Relaxed structures from a DFT study of an O vacancy near the interface of HfO2 on Ga-terminated GaAs(001)

They can include metastable forms and reference structures, such as a clean host or a free molecule. Learned potentials proposed many of the starting structures, and made any amorphous part.

A periodic cell (As40Ga48H2Hf38O86, charge -2), relaxed in r2SCAN:
214
Lattice="11.3358 0 0 0 11.3358 0 0.2078 -0.655 27.7449" pbc="T T T"
Ga 5.515 8.305 0.307
Ga 3.423 10.887 0.299
Ga 11.063 2.998 0.402
Ga 2.671 5.449 0.521
Ga 4.909 3.699 0.596
Ga 0.43 8.152 0.561
Ga 9.328 10.507 0.565
Ga 8.699 5.548 0.819
As 4.488 1.322 1.626
As 7.171 9.676 1.675
As 9.938 1.285 1.753
As 1.685 9.818 1.79
As 1.362 4.017 1.91
As 7.117 4.09 1.854
As 4.207 6.942 1.855
As 10.155 7.016 2.02
Ga 0.163 -0.053 3.114
Ga 2.95 2.558 3.123
Ga 5.791 11.152 3.085
Ga 8.555 2.677 3.223
Ga 5.767 5.585 3.222
Ga 8.566 8.423 3.242
Ga 2.928 8.398 3.307
Ga 0.105 5.503 3.384
As 7.164 1.234 4.61
As 4.32 4.101 4.571
As 10.06 9.85 4.588
As 1.535 1.264 4.651
As 9.961 4.08 4.702
As 1.544 6.953 4.725
As 7.174 6.976 4.673
As 4.37 9.827 4.655
Ga 8.629 -0.112 6.024
Ga 0.104 2.684 6.044
Ga 5.76 2.702 5.985
Ga 0.085 8.402 6.039
Ga 2.931 -0.144 6.072
Ga 2.969 5.514 6.06
Ga 8.559 5.531 6.076
Ga 5.762 8.401 6.055
As 4.361 1.305 7.441
As 1.522 4.106 7.449
As 9.994 6.976 7.448
As 7.191 9.818 7.447
As 10.024 1.292 7.492
As 7.151 4.107 7.497
As 4.363 6.963 7.489
As 1.497 9.79 7.51
Ga 5.774 -0.1 8.85
Ga 2.972 2.725 8.843
Ga 0.088 5.536 8.811
Ga 8.574 8.389 8.847
Ga 0.08 -0.122 8.922
Ga 8.606 2.705 8.902
Ga 5.763 5.559 8.916
Ga 2.925 8.366 8.905
As 1.576 1.324 10.264
As 7.172 1.284 10.314
As 4.331 4.136 10.318
As 10.03 4.17 10.295
As 1.493 6.889 10.269
As 7.183 7.011 10.316
As 4.371 9.826 10.287
As 9.931 9.797 10.298
Ga 0.214 2.787 11.639
Ga 11.347 8.301 11.584
Ga 2.971 -0.078 11.701
Ga 5.77 2.728 11.7
Ga 8.615 5.606 11.706
Ga 5.771 8.444 11.741
Ga 8.482 -0.186 11.786
Ga 2.888 5.507 11.756
As 10.098 1.335 12.893
As 1.501 9.69 12.866
As 7.178 4.217 13.119
As 4.335 6.995 13.059
As 4.376 1.37 13.178
As 9.959 7.01 13.181
As 1.506 4.109 13.279
As 7.051 9.784 13.348
Ga 11.16 10.869 14.065
Ga 8.607 2.627 14.234
Ga 2.784 8.292 14.395
Ga 5.591 5.5 14.484
Ga 0.263 5.84 14.52
Ga 3.268 3 14.643
Ga 6.01 0.318 14.671
Ga 8.686 8.498 14.704
O 7.603 1.251 14.895
O 9.801 9.956 14.954
O 1.646 6.971 15.086
O 4.305 4.4 15.307
H 3.344 9.271 15.452
O 0.56 -0.132 15.728
O 9.034 2.979 16.029
O 3.131 2.054 16.178
O 5.947 6.104 16.194
O 11.073 5.459 16.278
O 8.214 7.809 16.382
O 5.822 0.848 16.462
O 10.907 8.127 16.493
O 5.49 9.131 16.812
Hf 1.641 0.943 17.011
Hf 7.828 1.458 17.005
Hf 10.476 10.186 16.959
O 3.305 -0.201 17.136
O 0.762 2.787 17.084
O 8.747 -0.197 17.2
Hf 1.414 7.024 17.152
O 3.481 7.273 17.171
Hf 10.395 3.82 17.277
Hf 4.229 5.261 17.259
Hf 6.381 7.591 17.516
O 2.199 5.144 17.627
O 1.685 8.995 17.789
Hf 4.539 1.4 17.928
Hf 9.724 7.325 17.887
Hf 3.782 9.348 17.859
O 11.364 0.303 18.177
O 4.081 3.484 18.27
O 9.261 5.31 18.302
O 9.164 2.347 18.539
O 6.542 1.976 18.613
O 5.341 6.062 18.712
O 10.299 9.158 18.745
O 2.468 1.54 18.936
Hf 1.99 3.561 18.866
O 0.197 6.929 18.859
O 7.914 7.799 18.904
O 4.897 -0.168 19.131
O 11.263 3.818 19.186
O 5.006 8.453 19.323
Hf 0.881 8.965 19.685
Hf 10.607 1.164 19.846
O 2.705 10.079 20.032
O 2.509 7.334 20.052
Hf 9.627 4.708 20.191
Hf 7.654 2.134 20.281
O 8.845 0.464 20.386
Hf 4.485 6.761 20.526
O 2.298 4.592 20.573
O 0.218 10.757 20.67
O 7.709 4.138 20.787
Hf 4.885 10.001 20.763
Hf 7.941 8.041 20.853
O 0.801 1.892 21.064
O 9.717 2.754 21.09
O 9.276 6.526 21.089
Hf 2.271 0.411 21.171
O 6.797 9.706 21.165
O 5.029 4.778 21.265
O 6.418 6.837 21.312
O 11.158 5.087 21.533
Hf 1.439 6.38 21.514
O 0.448 8.178 21.532
O 9.266 9.378 21.627
O 6.725 1.133 21.736
O 3.491 2.16 21.721
O 4.364 8.374 21.916
O 4.143 -0.093 22.13
Hf 8.072 -0.382 22.217
Hf 3.437 4.048 22.244
Hf 6.687 5.021 22.381
O 3.233 6.224 22.421
Hf 11.247 3.146 22.469
Hf 11.062 9.857 22.673
O 1.61 10.75 22.776
Hf 10.038 6.347 23.119
O 9.851 0.154 23.189
O 1.65 3.884 23.211
O 7.963 6.371 23.293
Hf 4.672 1.4 23.424
O 6.392 3.091 23.379
O 0.693 6.421 23.529
O 9.886 4.275 23.555
Hf 4.082 7.713 23.822
O 10.133 8.347 23.78
O 7.47 10.237 23.927
O 0.271 1.983 24.017
O 5.575 5.601 24.022
O 3.941 3.376 24.164
O 4.333 9.827 24.446
O 2.962 1.095 24.511
O 2.253 8.336 24.502
O 5.952 7.978 24.561
O 11.511 10.262 24.829
Hf 2.367 10.381 24.786
O 5.956 0.799 24.907
Hf 7.086 2.54 25.143
Hf 1.891 2.897 25.069
Hf 10.468 0.716 25.192
O 3.361 6.221 25.195
O 9.613 6.316 25.285
Hf 7.372 6.574 25.262
Hf 6.171 9.804 25.305
O 9.06 2.2 25.357
O 7.747 4.486 25.41
O 0.557 4.567 25.55
Hf 1.399 6.512 25.456
Hf 9.834 4.288 25.615
Hf 4.706 4.775 25.672
Hf 9.932 8.828 25.721
O 7.942 8.404 26.028
O 9.403 -0.607 26.317
O 0.495 1.769 26.451
O 5.729 3.131 26.482
O 2.992 3.909 26.517
O 0.209 7.863 26.488
O 5.86 6.252 26.701
O 2.526 10.614 26.684
O 5.111 9.251 27.203
H 8.321 5.834 27.439
O 10.05 3.699 27.588
O 1.818 6.216 27.551

A periodic cell (As40Ga48H2Hf38O86, charge -2), relaxed in r2SCAN:
214
Lattice="11.3358 0 0 0 11.3358 0 0.2078 -0.655 27.7449" pbc="T T T"
Ga 5.736 3.248 0.011
Ga 3.424 10.946 0.248
Ga 5.507 8.339 0.323
Ga 11.106 2.895 0.405
Ga 2.787 5.411 0.465
Ga 0.557 8.085 0.604
Ga 8.808 5.463 0.857
As 4.546 1.406 1.532
As 9.818 1.223 1.635
As 7.27 9.682 1.568
As 1.437 3.997 1.844
As 1.706 9.856 1.768
As 7.146 4.128 1.908
As 4.201 6.974 1.882
As 10.202 7.021 2.01
Ga 5.876 11.186 2.982
Ga 0.081 11.263 3.028
Ga 3.014 2.586 3.088
Ga 8.627 2.677 3.198
Ga 5.743 5.627 3.206
Ga 8.595 8.449 3.204
Ga 0.195 5.501 3.347
Ga 2.957 8.44 3.311
As 1.528 1.262 4.548
As 7.196 1.257 4.579
As 4.346 4.113 4.569
As 7.206 6.987 4.637
As 4.426 9.888 4.593
As 10.067 9.851 4.579
As 10.018 4.102 4.661
As 1.575 6.979 4.717
Ga 2.944 -0.115 6.003
Ga 8.637 -0.098 6.007
Ga 0.144 2.687 5.999
Ga 5.787 2.71 5.969
Ga 8.595 5.543 6.04
Ga 0.098 8.409 6.03
Ga 5.792 8.43 6.008
Ga 2.991 5.529 6.052
As 4.366 1.317 7.412
As 1.537 4.116 7.431
As 10.009 6.985 7.439
As 7.204 9.832 7.435
As 10.051 1.308 7.46
As 7.184 4.12 7.47
As 4.391 6.991 7.459
As 1.528 9.81 7.472
Ga 5.776 -0.089 8.833
Ga 2.986 2.736 8.827
Ga 0.102 5.542 8.802
Ga 8.584 8.399 8.837
Ga 0.103 -0.11 8.894
Ga 8.629 2.714 8.884
Ga 5.79 5.578 8.887
Ga 2.944 8.382 8.883
As 1.587 1.335 10.252
As 7.184 1.296 10.298
As 4.353 4.152 10.293
As 10.039 4.18 10.291
As 1.508 6.904 10.253
As 7.193 7.023 10.312
As 4.38 9.837 10.282
As 9.948 9.812 10.279
Ga 0.219 2.791 11.633
Ga 11.356 8.313 11.577
Ga 2.976 -0.068 11.697
Ga 5.785 2.743 11.69
Ga 2.905 5.518 11.739
Ga 8.621 5.615 11.707
Ga 5.777 8.453 11.742
Ga 8.492 -0.177 11.776
As 10.102 1.345 12.899
As 1.503 9.702 12.868
As 7.183 4.229 13.129
As 4.339 7.001 13.062
As 4.386 1.384 13.169
As 9.963 7.022 13.182
As 1.521 4.118 13.261
As 7.061 9.793 13.351
Ga 11.157 10.873 14.075
Ga 8.611 2.635 14.248
Ga 2.782 8.298 14.398
Ga 5.584 5.505 14.501
Ga 0.271 5.838 14.506
Ga 3.267 2.998 14.644
Ga 6.011 0.33 14.674
Ga 8.685 8.497 14.729
O 7.599 1.266 14.911
O 9.796 9.962 14.966
O 1.633 6.987 15.088
O 4.294 4.401 15.318
H 3.347 9.274 15.455
O 0.551 -0.127 15.743
O 9.036 2.98 16.049
O 3.112 2.043 16.172
O 5.927 6.108 16.215
O 11.089 5.44 16.263
O 8.192 7.822 16.412
O 5.811 0.854 16.47
O 10.87 8.122 16.513
O 5.469 9.13 16.837
Hf 1.626 0.949 17.028
Hf 7.815 1.468 17.023
Hf 10.462 10.197 16.971
O 0.759 2.797 17.12
O 3.289 -0.2 17.16
O 8.733 -0.187 17.214
Hf 1.387 7.022 17.155
O 3.456 7.273 17.185
Hf 10.392 3.839 17.289
Hf 4.204 5.26 17.273
Hf 6.358 7.593 17.545
O 2.178 5.149 17.659
O 1.66 8.998 17.783
Hf 4.527 1.39 17.942
Hf 9.695 7.353 17.932
Hf 3.759 9.345 17.881
O 11.333 0.328 18.187
O 4.052 3.476 18.278
O 9.249 5.324 18.31
O 6.52 1.979 18.631
O 9.131 2.358 18.575
O 5.312 6.051 18.73
O 10.286 9.179 18.762
Hf 1.971 3.562 18.895
O 0.178 6.938 18.868
O 7.88 7.823 18.948
O 2.451 1.534 18.96
O 4.902 -0.178 19.145
O 11.237 3.829 19.208
O 4.99 8.443 19.344
Hf 0.874 8.969 19.686
Hf 10.577 1.17 19.87
O 2.693 10.081 20.02
O 2.485 7.341 20.069
Hf 9.6 4.707 20.203
Hf 7.617 2.141 20.303
O 8.807 0.477 20.427
Hf 4.457 6.746 20.547
O 2.255 4.611 20.6
O 0.202 10.765 20.665
O 7.679 4.143 20.798
Hf 4.864 9.989 20.784
Hf 7.902 8.016 20.905
O 0.768 1.907 21.082
O 9.682 2.759 21.124
O 9.284 6.539 21.079
Hf 2.257 0.431 21.159
O 4.985 4.754 21.298
O 6.376 6.812 21.327
O 6.749 9.674 21.303
Hf 1.411 6.396 21.535
O 0.425 8.187 21.527
O 11.122 5.072 21.584
O 9.227 9.387 21.639
O 3.455 2.196 21.698
O 6.659 1.122 21.761
O 4.324 8.367 21.936
O 4.118 -0.071 22.106
Hf 8.057 -0.381 22.254
Hf 3.377 4.067 22.283
Hf 6.636 4.977 22.425
O 3.2 6.227 22.446
Hf 11.193 3.139 22.514
Hf 11.054 9.857 22.654
O 1.612 10.732 22.752
Hf 10.011 6.301 23.131
O 9.875 0.163 23.164
Hf 4.74 1.458 23.33
O 1.613 3.873 23.278
O 7.948 6.318 23.253
O 6.404 3.064 23.402
O 9.841 4.249 23.641
O 0.669 6.445 23.552
O 10.086 8.33 23.745
Hf 4.143 7.703 23.85
O 0.272 1.919 23.998
O 5.565 5.688 24.049
O 7.574 10.432 24.08
O 4.005 3.379 24.173
O 4.346 9.824 24.45
O 2.975 1.098 24.452
O 6.055 8.103 24.456
O 2.293 8.306 24.55
Hf 2.4 10.367 24.741
O 11.517 10.201 24.77
O 5.847 0.83 24.893
Hf 1.904 2.776 25.049
Hf 10.521 0.663 25.18
Hf 7.156 2.421 25.172
O 3.385 6.199 25.226
Hf 7.301 6.63 25.22
O 9.503 6.353 25.271
O 9.1 2.147 25.381
Hf 6.177 9.904 25.359
O 7.537 4.399 25.485
Hf 1.403 6.48 25.481
O 0.404 4.661 25.604
Hf 9.761 4.341 25.724
Hf 9.931 8.734 25.67
Hf 4.655 4.771 25.753
O 7.957 8.428 26.054
O 0.539 1.707 26.427
O 2.824 3.917 26.399
O 9.64 10.607 26.445
O 11.469 7.809 26.576
O 2.507 10.657 26.641
O 5.871 6.41 26.656
O 5.063 9.258 27.189
H 8.558 5.585 27.296
O 1.921 6.221 27.544
O 10.092 3.582 27.622
Ga 8.137 -0.304 27.677
O 4.832 4.15 27.715

A periodic cell (As40Ga48H2Hf38O86, charge +2), relaxed in HSE06:
214
Lattice="11.3358 0 0 0 11.3358 0 0.2078 -0.655 27.7449" pbc="T T T"
Ga 5.483 8.286 0.211
Ga 3.36 10.847 0.177
Ga 11.072 3.072 0.35
Ga 2.483 5.56 0.456
Ga 5.627 3.08 0.557
Ga 0.419 8.183 0.573
Ga 8.73 11.193 0.553
Ga 8.726 5.613 0.776
As 4.384 1.286 1.613
As 7.188 9.639 1.63
As 10.047 1.387 1.82
As 4.225 6.861 1.756
As 1.712 9.824 1.776
As 1.354 4.053 1.902
As 7.216 4.181 1.974
As 10.17 7.04 2.029
Ga 5.85 11.195 3.106
Ga 2.947 2.665 3.172
Ga 0.214 11.225 3.165
Ga 8.595 2.672 3.34
Ga 5.712 5.615 3.275
Ga 2.937 8.328 3.26
Ga 8.642 8.451 3.277
Ga 0.132 5.538 3.415
As 7.178 1.236 4.646
As 1.563 1.282 4.626
As 4.337 4.113 4.612
As 7.195 7 4.636
As 4.397 9.8 4.562
As 10.089 9.867 4.619
As 9.999 4.114 4.718
As 1.571 6.962 4.739
Ga 5.774 2.709 6.042
Ga 5.784 8.413 6.048
Ga 2.974 11.18 6.04
Ga 8.654 -0.112 6.076
Ga 0.13 2.691 6.068
Ga 2.979 5.531 6.109
Ga 8.573 5.553 6.093
Ga 0.12 8.406 6.077
As 4.378 1.281 7.435
As 10.019 6.978 7.449
As 7.211 9.807 7.444
As 10.056 1.298 7.494
As 1.544 4.103 7.458
As 7.177 4.119 7.497
As 4.396 6.976 7.48
As 1.545 9.8 7.494
Ga 0.107 5.532 8.829
Ga 0.12 -0.125 8.93
Ga 5.799 -0.115 8.865
Ga 2.99 2.708 8.855
Ga 8.631 2.706 8.915
Ga 5.783 5.564 8.931
Ga 2.961 8.368 8.918
Ga 8.598 8.384 8.863
As 1.603 1.311 10.27
As 7.205 1.268 10.303
As 4.361 4.118 10.307
As 10.052 4.16 10.293
As 1.531 6.883 10.258
As 7.199 7.013 10.316
As 4.404 9.814 10.295
As 9.966 9.795 10.287
Ga 0.228 2.769 11.642
Ga 11.386 8.295 11.574
Ga 3.011 -0.085 11.71
Ga 5.798 2.697 11.698
Ga 8.627 5.596 11.693
Ga 8.516 -0.196 11.793
Ga 2.918 5.49 11.755
Ga 5.805 8.442 11.768
As 10.126 1.314 12.904
As 1.54 9.686 12.858
As 7.208 4.183 13.088
As 4.372 6.968 13.067
As 9.997 6.985 13.139
As 4.417 1.333 13.188
As 1.54 4.073 13.258
As 7.096 9.786 13.361
Ga 11.226 10.873 14.09
Ga 8.632 2.612 14.239
Ga 2.785 8.247 14.373
Ga 5.595 5.402 14.453
Ga 0.282 5.794 14.477
Ga 6.026 0.289 14.735
Ga 3.268 2.927 14.65
Ga 8.765 8.481 14.657
O 7.57 1.296 14.92
O 1.618 6.965 15.043
O 9.865 9.938 14.95
O 4.284 4.346 15.296
H 3.299 9.284 15.449
O 0.625 -0.152 15.763
O 9.094 2.951 16.025
O 3.148 1.961 16.178
O 6.001 5.954 16.166
O 11.143 5.41 16.257
O 8.283 7.716 16.303
O 10.92 8.094 16.499
O 5.873 0.742 16.555
O 5.557 8.979 16.658
Hf 7.867 1.452 17.004
O 3.452 7.173 17.004
Hf 10.511 10.172 16.953
Hf 1.714 0.879 17.083
Hf 1.381 6.949 17.111
O 8.805 -0.198 17.203
O 0.797 2.728 17.18
Hf 4.24 5.206 17.234
Hf 10.435 3.798 17.276
O 3.404 -0.254 17.351
Hf 6.506 7.485 17.364
Hf 3.803 9.151 17.597
O 2.218 5.116 17.651
O 1.713 8.918 17.774
Hf 9.754 7.316 17.895
Hf 4.604 1.425 18.021
O 11.411 0.239 18.218
O 4.083 3.473 18.29
O 9.257 5.296 18.267
O 6.612 2.074 18.572
O 9.213 2.328 18.556
O 5.323 6.153 18.655
O 10.321 9.139 18.744
O 7.915 7.818 18.841
Hf 1.972 3.544 18.883
O 0.204 6.899 18.87
O 2.467 1.545 19.011
O 11.26 3.871 19.201
O 4.88 8.59 19.263
O 4.938 0.269 19.567
Hf 0.908 8.979 19.659
Hf 10.574 1.137 19.834
O 2.508 7.32 20.043
O 2.672 10.111 20.133
Hf 9.599 4.707 20.155
Hf 7.632 2.129 20.297
O 8.804 0.465 20.415
Hf 4.478 6.822 20.465
O 2.236 4.561 20.634
O 0.187 10.749 20.688
O 7.676 4.138 20.785
Hf 7.92 8.102 20.777
Hf 4.801 10.049 20.753
O 0.758 1.887 21.07
O 9.691 2.765 21.084
O 9.222 6.543 21.064
Hf 2.276 0.462 21.166
O 4.956 4.848 21.228
O 6.735 9.714 21.223
O 6.425 6.867 21.257
O 11.097 5.095 21.549
Hf 1.408 6.386 21.468
O 0.44 8.19 21.51
O 9.226 9.41 21.602
O 6.757 1.189 21.849
O 3.504 2.192 21.795
O 4.363 8.352 21.933
Hf 8.027 -0.375 22.236
O 4.08 -0.119 22.244
Hf 3.404 4.101 22.269
Hf 6.635 5.063 22.297
Hf 11.234 3.15 22.437
O 3.156 6.239 22.448
Hf 11.033 9.871 22.599
O 1.537 -0.522 22.809
Hf 9.991 6.324 23.047
O 9.839 0.187 23.184
O 1.625 3.862 23.247
O 7.938 6.297 23.299
Hf 4.632 1.412 23.416
O 6.312 3.172 23.411
O 0.63 6.423 23.523
O 9.87 4.258 23.568
O 10.067 8.323 23.697
Hf 4.09 7.67 23.799
O 5.5 5.654 23.991
O 0.234 2.014 24.058
O 7.585 10.278 24.05
O 3.886 3.407 24.242
O 5.979 7.995 24.519
O 2.234 8.318 24.504
O 4.308 9.793 24.478
O 2.935 1.115 24.551
Hf 2.36 10.385 24.709
O 11.399 10.224 24.823
O 5.944 0.824 24.933
Hf 10.472 0.717 25.128
Hf 7.078 2.551 25.096
Hf 1.876 2.913 25.09
O 3.296 6.169 25.224
Hf 7.347 6.562 25.227
O 9.59 6.34 25.285
Hf 6.155 9.808 25.268
O 9.015 2.14 25.38
Hf 1.344 6.593 25.397
O 7.735 4.481 25.463
Hf 9.839 4.308 25.575
O 0.576 4.595 25.601
Hf 4.669 4.772 25.649
Hf 9.867 8.753 25.59
O 7.919 8.377 26.083
O 0.477 1.781 26.453
O 5.778 3.095 26.612
O 11.387 7.918 26.563
O 2.425 10.599 26.634
O 9.483 10.629 26.555
O 3.082 3.888 26.671
O 5.83 6.25 26.662
O 5.108 9.269 27.201
H 8.235 5.904 27.487
O 1.769 6.326 27.51
O 10.018 3.728 27.575

A periodic cell (As40Ga48H2Hf38O86, charge +1, net moment 1 μB), relaxed in HSE06:
214
Lattice="11.3358 0 0 0 11.3358 0 0.2078 -0.655 27.7449" pbc="T T T"
Ga 5.493 8.296 0.239
Ga 3.362 10.843 0.203
Ga 8.333 0.225 0.364
Ga 11.052 3.051 0.368
Ga 5.893 2.783 0.454
Ga 2.488 5.554 0.469
Ga 0.406 8.175 0.584
Ga 8.716 5.59 0.78
As 4.386 1.268 1.625
As 7.181 9.688 1.588
As 9.971 1.358 1.767
As 4.21 6.863 1.757
As 1.694 9.817 1.779
As 1.345 4.046 1.9
As 7.204 4.148 1.956
As 10.153 7.032 2.027
Ga 0.159 11.23 3.114
Ga 5.821 11.159 3.086
Ga 2.943 2.652 3.15
Ga 5.7 5.588 3.236
Ga 8.614 8.477 3.224
Ga 8.611 2.682 3.313
Ga 2.925 8.327 3.262
Ga 0.119 5.53 3.411
As 7.17 1.234 4.614
As 1.532 1.272 4.596
As 4.327 4.103 4.601
As 7.181 6.997 4.599
As 4.38 9.793 4.576
As 10.067 9.864 4.6
As 9.992 4.11 4.725
As 1.557 6.957 4.736
Ga 8.633 -0.108 6.05
Ga 5.773 2.696 6.017
Ga 5.775 8.398 6.032
Ga 2.946 11.18 6.021
Ga 0.126 2.683 6.056
Ga 2.972 5.522 6.095
Ga 8.557 5.56 6.069
Ga 0.1 8.408 6.059
As 4.364 1.279 7.419
As 10.004 6.979 7.44
As 7.2 9.803 7.431
As 10.043 1.292 7.484
As 1.537 4.098 7.453
As 7.166 4.118 7.482
As 4.386 6.969 7.475
As 1.527 9.798 7.487
Ga 5.786 -0.118 8.847
Ga 2.986 2.706 8.845
Ga 0.097 5.531 8.816
Ga 0.106 -0.125 8.921
Ga 8.622 2.707 8.899
Ga 5.776 5.559 8.92
Ga 2.95 8.368 8.904
Ga 8.587 8.386 8.853
As 1.595 1.31 10.264
As 7.194 1.268 10.293
As 4.354 4.117 10.305
As 10.042 4.16 10.287
As 1.519 6.883 10.251
As 7.192 7.011 10.311
As 4.394 9.814 10.288
As 9.955 9.794 10.285
Ga 0.222 2.771 11.635
Ga 11.377 8.296 11.573
Ga 3.003 -0.085 11.705
Ga 5.793 2.698 11.693
Ga 2.911 5.493 11.748
Ga 8.621 5.598 11.691
Ga 8.506 -0.193 11.786
Ga 5.798 8.443 11.763
As 10.118 1.317 12.901
As 1.532 9.687 12.858
As 7.2 4.188 13.091
As 4.363 6.972 13.066
As 9.989 6.987 13.145
As 4.412 1.337 13.185
As 1.534 4.077 13.254
As 7.09 9.788 13.361
Ga 11.218 10.877 14.09
Ga 8.629 2.619 14.24
Ga 2.78 8.253 14.378
Ga 5.589 5.415 14.46
Ga 0.279 5.797 14.481
Ga 3.268 2.936 14.647
Ga 6.024 0.296 14.734
Ga 8.756 8.484 14.668
O 7.573 1.297 14.921
O 1.617 6.967 15.048
O 9.862 9.938 14.954
O 4.281 4.354 15.3
H 3.297 9.281 15.456
O 0.621 -0.146 15.761
O 9.092 2.959 16.026
O 3.145 1.968 16.172
O 5.992 5.972 16.174
O 11.143 5.41 16.259
O 8.27 7.727 16.318
O 10.911 8.093 16.501
O 5.874 0.752 16.553
O 5.542 8.99 16.683
Hf 7.871 1.455 17.007
O 3.447 7.182 17.024
Hf 10.516 10.172 16.958
Hf 1.715 0.887 17.081
Hf 1.377 6.951 17.118
O 8.808 -0.197 17.201
O 0.797 2.73 17.184
Hf 4.238 5.211 17.243
O 3.402 -0.25 17.339
Hf 10.436 3.799 17.286
Hf 6.49 7.496 17.389
Hf 3.792 9.159 17.634
O 2.216 5.117 17.659
O 1.702 8.924 17.776
Hf 9.747 7.321 17.903
Hf 4.607 1.423 18.023
O 11.416 0.24 18.218
O 4.088 3.474 18.291
O 9.26 5.3 18.277
O 9.225 2.327 18.549
O 6.62 2.073 18.577
O 5.32 6.146 18.668
O 10.321 9.143 18.749
Hf 1.978 3.547 18.898
O 0.2 6.903 18.868
O 7.914 7.817 18.857
O 2.477 1.547 19.004
O 11.268 3.881 19.205
O 4.891 8.576 19.277
O 4.949 0.242 19.544
Hf 0.908 8.976 19.671
Hf 10.588 1.138 19.838
O 2.507 7.329 20.056
O 2.682 10.11 20.119
Hf 9.609 4.718 20.171
Hf 7.651 2.135 20.301
O 8.822 0.465 20.412
Hf 4.48 6.815 20.492
O 2.259 4.573 20.638
O 0.199 10.752 20.693
O 7.691 4.142 20.803
Hf 7.924 8.096 20.796
Hf 4.813 10.043 20.764
O 0.774 1.894 21.064
O 9.707 2.769 21.081
O 9.233 6.547 21.077
Hf 2.28 0.455 21.172
O 4.974 4.843 21.243
O 6.748 9.719 21.21
O 6.428 6.863 21.271
Hf 1.42 6.388 21.493
O 0.441 8.189 21.519
O 11.113 5.107 21.552
O 9.236 9.402 21.615
O 6.779 1.193 21.837
O 3.498 2.196 21.796
O 4.375 8.354 21.948
Hf 8.038 -0.375 22.238
O 4.09 -0.109 22.233
Hf 3.422 4.1 22.287
Hf 6.647 5.059 22.33
Hf 11.251 3.161 22.442
O 3.18 6.243 22.453
Hf 11.042 9.873 22.62
O 1.556 -0.537 22.806
Hf 10.001 6.341 23.072
O 9.845 0.18 23.19
O 1.636 3.885 23.246
O 7.942 6.322 23.306
Hf 4.625 1.414 23.432
O 6.306 3.161 23.415
O 0.644 6.436 23.533
O 9.883 4.271 23.559
O 10.082 8.342 23.736
Hf 4.103 7.668 23.827
O 0.259 2.021 24.046
O 5.511 5.648 24.01
O 7.557 10.26 24.024
O 3.89 3.404 24.253
O 2.25 8.315 24.53
O 4.313 9.8 24.477
O 2.936 1.113 24.554
O 5.979 7.997 24.556
Hf 2.364 10.386 24.731
O 11.436 10.243 24.828
O 5.943 0.809 24.909
Hf 10.488 0.729 25.141
Hf 7.092 2.534 25.101
Hf 1.88 2.928 25.1
O 3.312 6.159 25.236
Hf 7.36 6.57 25.249
O 9.045 2.169 25.35
O 9.597 6.327 25.284
Hf 6.152 9.828 25.287
O 7.734 4.476 25.444
Hf 1.359 6.593 25.417
Hf 9.84 4.302 25.576
O 0.584 4.594 25.595
Hf 9.876 8.804 25.63
Hf 4.697 4.754 25.686
O 7.938 8.387 26.091
O 0.482 1.794 26.454
O 9.465 10.695 26.483
O 5.806 3.054 26.61
O 11.392 7.926 26.571
O 2.439 10.609 26.648
O 3.09 3.892 26.674
O 5.845 6.243 26.683
O 5.078 9.248 27.194
H 8.247 5.885 27.475
O 1.757 6.313 27.517
O 10.027 3.73 27.569
